First-principles data

Within DFT-PBEsol, lead hafnium titanium oxide (Pb2HfTiO6) [P4mm] is found to have a calculated minimum vertical band gap of 2.780 eV.

Within PET-MAD-S 1.6 (machine-learned potential), scandium lead carbide (Sc3PbC) [Pm-3m] is found to have a ΔE_f of -0.84 eV/atom.

Na2TeO [P31m] was studied in MACE-MPA-0 (machine-learned potential), where its elastic stiffness constant C44 equals 4.21 GPa.

A sheet of HAlO2 (uniaxial ΔL/L_0 = -1.2% along the in-plane direction orthogonal to a shortest lattice vector) was studied in r2SCAN+D4, where its ionization potential equals 6.01 eV.

Pb2NiSe2Te [P3m1] was studied in MACE-MPA-0 (machine-learned potential) (remark: doubtful: it relaxed to a cell whose proportions differ from the given one's by over 8%), where its minimum optical phonon frequency ω_min at the Γ point (imaginary modes negative) equals 41.96 cm⁻¹.

Within DFT-r2SCAN, cubic perovskite caesium calcium fluoride [Pm-3m] is found to have a volumetric mass density of 4.144 g cm⁻³, a mean distance to the closest neighbouring atom of 2.446 angstrom, a length of lattice vector a of 4.517 angstrom and an average distance from the Ca site to its 6 nearest neighbors of 2.259 angstrom. Experimentally, CsCaF3 (Pm-3m) has a = 4.52 Å (perovskite).

TiNi (nickel titanium) [P4/nmm] (biaxially strained by +1% in the (001) plane) was studied in DFT-r2SCAN (remark: doubtful: it includes the strain energy of another functional's geometry), where its elastic strain energy equals -1.180 meV per atom.

ZrTa3Si2 [Pmc21] (-1.5% biaxial strain in the (001) plane) was studied in DFT-r2SCAN, where its density of states within about 0.4 eV of the Fermi energy equals 0.532 states/eV per atom.

NbBiCl [R3m] was studied in DFT (LDA), where its mean atomic volume equals 23.2 Å^3/atom.

Within DFT-PBE, ordered Sn0.5Si0.5C [P3m1] (ordered P3m1 structure with 12% unlike-atom pairs) is found to have a ΔE_f of 0.43 eV/atom.

BiS2 (bismuth disulfide) [Pa-3] was studied in r2SCAN+D3(BJ), where its ΔE_f equals -0.09 eV/atom.

Within PBE+U, EuPt2S2Se [P4_12_12] is found to have a ΔE_f of -1.05 eV/atom.

Within PBE+U, rubidium bismuth iron oxide (Rb2Bi2Fe2O7) [P-3m1] is found to have a magnetization M of 0.00 μB/atom.

Within DFT-PBEsol, beryllium magnesium zinc oxide (Be2MgZn2O5) [Cm] (biaxially strained by -3% in the (001) plane) is found to have a mean atomic volume of 9.4 Å^3/atom.

rhenium boride (Re3B) [Cmcm] (biaxially strained by -0.75% in the (001) plane) was studied in DFT-PBE, where its density of states within about 0.2 eV of the Fermi energy equals 0.568 states/eV per atom.

In2TeS [Ima2] was studied in DFT-PBE, where its minimum optical phonon frequency ω_min at the Γ point (imaginary modes negative) equals -37.61 cm⁻¹.